Calculated properties

compound	symmetry	case	measured	method	remark	result
monoclinic HfO2	P21/c	-1% biaxial strain in the (010) plane	unstrained HfO2 (monoclinic, P21/c): band gap = 5.7 eV	LDA	-	theoretical band gap E$_g$ 3.88 eV
Ta2HfB6	P6/mmm	-	-	HSE06	doubtful: it includes the strain energy of another functional's geometry	enthalpy of formation -0.85 eV/atom
InNbO4	I-4m2	-	-	HSE06	-	theoretical direct band gap 3.802 eV
cubic niobium selenide (Nb$_3$Se)	Pm$\bar{3}$n, No. 223	-	-	WC	-	N(E) within ~0.4 eV of E$_F$ 0.575 states/eV per atom
Cu2ZnSiS4	Pmn21	+0.75% biaxial strain in the (001) plane	unstrained Cu2ZnSiS4 (orthorhombic, wurtzite-derived, Pmn21): band gap = 3.04 eV	HSE06	-	theoretical band gap E$_g$ 2.63 eV
NaAg4Cl5	I4/mmm	-	-	PBEsol	-	theoretical direct band gap 2.366 eV
BaBiAsB2O7	R3	-	-	PBEsol	doubtful: the cell and its end members may not have kept one structure	E$_{mix}$ (ref. BaAs$_2$B$_2$O$_7$ and BaBi$_2$B$_2$O$_7$, both R32) -3.354 meV per atom
GaLi2ScSe4	I-4, No. 82	-	-	PBEsol	-	atomic volume 24.5 A^3/atom